First-principles data

We ran DFT-r2SCAN on K3GeTe3 [C2/m] and found that its E_form is -0.97 eV/atom.
We ran DFT-r2SCAN on OsGdSr2O6 [C2/m] and found that its highest magnetic moment on any atom is 6.82 μ_B, its magnetization is 0.00 T and its lowest energy among non-FM spin configurations, referenced to FM is -41 meV per magnetic atom.
When AgMg2GaS4 [I-42m] is calculated with DFT-r2SCAN, the E_form of the lowest-energy stoichiometric antisite pair is 0.52 eV.
When interstitial He (He_i) in AlNb3C [Cmcm] is calculated with DFT-r2SCAN, the binding energy E_b of one inserted He atom is -3.64 eV, the volume occupied by a single inserted He atom is 3.2 Å3 and the change in the cell's net magnetic moment due to a single helium interstitial is 0.00 μ_B.
When W3V3Si2 [R32] (compare: mixture) is calculated with BEEF-vdW against the same mixture relaxed again, the BEEF-vdW energy relative to the mixture of competing phases is 9 meV per atom.
When the (213) surface of V5SiC2 [I4/mcm] is calculated with DFT-r2SCAN, the surface energy σ is 2.96 J/m2.
When LiRb2PO4 [Cmc21] is calculated with DFT-r2SCAN, the bulk modulus B_0 is 40 GPa.
We ran r2SCAN+U on Fe4ZnMg3P16O48 [P2] and found that its shear modulus is 41 GPa and its E is 103 GPa.
We ran DFT-r2SCAN on the (10-10) surface of Al9NiCoRb [P-6m2] (no spin) and found that its surface energy σ is 1.13 J/m2.
When the (01-15) surface of Ba3Ru2O9 [R-3m] is calculated with DFT-r2SCAN, the surface energy σ is 0.53 J/m2.
When a neutral vacancy on the Cu sublattice (V_Cu) in AlCu3S4 [I-42m] (Cu-rich) is calculated with DFT-r2SCAN, the E_f is 1.87 eV.
When the (10-4) surface of Cs3HTe2 [P21/c] is calculated with r2SCAN+rVV10, the surface energy σ is 0.23 J/m2.
When MgSe2O5 (magnesium diselenite) [Pbcn] is calculated with DFT-r2SCAN, the mean atomic volume is 13.4 Å³ per atom.
When the (012) surface of Pt2MnSc [Pmmm] is calculated with DFT-r2SCAN, the surface energy σ is 1.52 J/m2.
When thortveitite-type indium disilicate (reaction: release_O2) is calculated with the RPA on a reaction (on r2SCAN's orbitals), the ΔE_RPA for O2 evolution is 6.36 eV per molecule.
When the (110) surface of ZnFe3Sb8 [P2/m] is calculated with DFT-r2SCAN, the surface energy σ is 0.59 J/m2.
We ran DFT-PBEsol on the (130) surface of GaY6S4 [Cmcm] (another cut) and found that its surface energy σ is 1.09 J/m2.
We ran DFT-r2SCAN on Sn2GaTa5 [I4/mcm] and found that its mean atomic volume is 18.1 Å³ per atom.
We ran DFT-r2SCAN on interstitial H (H_i) in Ga4Sr [I4/mmm] and found that its binding energy E_b of one inserted H atom is -0.68 eV, its volume occupied by a single inserted H atom is 7.2 Å3 and its change in the cell's net magnetic moment due to a single hydrogen interstitial is 0.00 μ_B.
We ran r2SCAN+rVV10 on Zn3Y2 [Immm] and found that its weighted surface energy of the Wulff shape is 1.32 J/m2, its Wulff area fraction of the main facet family is 30 %, its degree of flatness of the equilibrium particle shape is 1.044, its elongation of the Wulff shape is 1.07, its Wadell sphericity of the Wulff polyhedron is 0.96 and its formation energy at a particle size of 5 nm is -0.134 eV/atom.
We ran r2SCAN+rVV10 on BiSn2Ga [R3m] and found that its surface energy γ of the lowest-energy face in its most stable termination is 0.49 J/m2.
When ZnW8Ta7 [P-43m] (no spin) is calculated with DFT-r2SCAN, the mean atomic volume is 16.6 Å³ per atom.
When interstitial Na in ZnIn2GeN4 [I-42m] is calculated with DFT-r2SCAN (remark: with one Zn atom pushed out of its site, may include the filling of a band), the insertion voltage for a single Na atom is -2.38 V.
We ran DFT-r2SCAN on CdRh3Hf2 [P-3m1] and found that its magnetic moment is 0.00 μB per atom.
When CuKF4 [I4/mcm] is calculated with r2SCAN+U, the mean atomic volume is 15.3 Å³ per atom.
When a neutral Br vacancy in Na2SbBr5 [C2] is calculated with r2SCAN+rVV10, the change in total supercell magnetisation on introducing a vacancy is 0.00 μ_B.
We ran vdW-DF-cx on Hf8TaTe7Se32 [C2/m] (remark: the magnetic order is undecided) and found that its highest magnetic moment on any atom is 0.29 μ_B and its magnetization is 0.01 T.
When the (001) surface of Zr4BN2 [C2/m] is calculated with DFT-r2SCAN, the surface energy σ is 1.88 J/m2.
We ran r2SCAN+rVV10 on the (0001) surface of InSe (indium monoselenide) [P-3m1] and found that its ionisation energy is 5.85 eV.
We ran DFT-r2SCAN on GaTi3C2 MAX phase and found that its E_form is -0.93 eV/atom.
When vanadium replacing Sc in Sc3YO6 [Ia-3] is calculated with the study of a defect (r2SCAN, against HSE06's band edges), the ΔE_f of the defect at midgap under optimal growth conditions for its formation is 0.44 eV.
When Mg7InV8O16 [P-1] is calculated with DFT-HSE06, the ρ is 4.94 g/cm3 and the energy above the lowest-energy combination of other phases is 141 meV per atom.